Simulation summary

- ScAl2N3 (space group P-3m1), (0001) surface, 12.7 Å film: GGA-PBEsol IP 4.1 eV
- PbSiGe2 (space group P3m1): GGA-PBEsol average volume per atom 26 Å³/atom
- ScMnAu4 (space group C2/m), (010) surface, 5.4 Å film: DFT-LDA calculated VBM–CBM gap 0.0 eV
- YSb, (001) film, about 9 Å thick: GGA-PBE lattice constant a 4.387 Å, mean NN distance 3.050 Å, thickness d from the bottommost to the topmost atom 6.399 Å